{"compound": "Co1 Cu1 In1 Sc1(110)", "space_group": "F-43m, no. 216", "system": "8.8 Å slab", "method": "HSE06", "remark": "doubtful", "workfunction [eV]": 3.9}